Ni3Bi2Se2 (#12) was studied in r2SCAN, where its crystallographic density Dx equals 9.15 g cm⁻³, its decomposition energy (negative if stable) equals -23 meV/atom, its cohesive energy per atom equals 3.60 eV/atom and its total density of states (TDOS) at EF equals 0.31 per eV per atom. Experiment gives it a density of 9.21 g/cm³ (Bi2Ni3S2 type (parkerite), single crystal, X-ray density, X-ray diffraction). Within r2SCAN+U+rVV10, Mn(BF4)F (#82) is found to have a crystallographic density Dx of 3.26 g cm⁻³. Within r2SCAN, MnF4 (manganese tetrafluoride) (#139) is found to have a crystallographic density Dx of 3.77 g cm⁻³ and a cohesive energy per atom of 3.81 eV/atom. Within r2SCAN, AgHF3 (#62) is found to have a crystallographic density Dx of 4.64 g cm⁻³ and a cohesive energy per atom of 3.00 eV/atom. Within r2SCAN+D3, RbSb4F13 (#1) is found to have a crystallographic density Dx of 4.35 g cm⁻³ and a decomposition energy (negative if stable) of 47 meV/atom. Within r2SCAN+rVV10, Sc2ZrAs2Se2 (#13) is found to have a crystallographic density Dx of 5.08 g cm⁻³, a decomposition energy (negative if stable) of 79 meV/atom, a cohesive energy per atom of 5.28 eV/atom and a total density of states (TDOS) at EF of 0.06 per eV per atom. Within r2SCAN+rVV10, CsIn3As2Se2 (#119) is found to have a crystallographic density Dx of 5.34 g cm⁻³, a decomposition energy (negative if stable) of 26 meV/atom and a cohesive energy per atom of 3.26 eV/atom. Within r2SCAN, Pb2Bi2O4Te (#139) is found to have a crystallographic density Dx of 9.13 g cm⁻³, a decomposition energy (negative if stable) of 19 meV/atom and a cohesive energy per atom of 3.73 eV/atom. Within r2SCAN, CaC2 (calcium carbide) (#36) is found to have a crystallographic density Dx of 2.19 g cm⁻³ and a cohesive energy per atom of 5.89 eV/atom. Measurements on CaC2 (I4/mmm) find a density of 2.22 g/cm³ (specific gravity). Within r2SCAN, HgPdF4 (I4/mcm) is found to have a crystallographic density Dx of 7.69 g cm⁻³, a decomposition energy (negative if stable) of 17 meV/atom and a cohesive energy per atom of 2.84 eV/atom. Within r2SCAN, CsLaZnTe3 (Cmcm) is found to have a crystallographic density Dx of 5.02 g cm⁻³, a decomposition energy (negative if stable) of -4 meV/atom and a cohesive energy per atom of 3.52 eV/atom. Measurements on CsLaZnTe3 (Cmcm) find a density of 5.248 g/cm³ (orthorhombic, 153 K, calculated from X-ray cell). GdCuAl2 (#166) was studied in r2SCAN, where its crystallographic density Dx equals 6.30 g cm⁻³, its decomposition energy (negative if stable) equals 9 meV/atom, its cohesive energy per atom equals 4.26 eV/atom and its total density of states (TDOS) at EF equals 0.36 per eV per atom.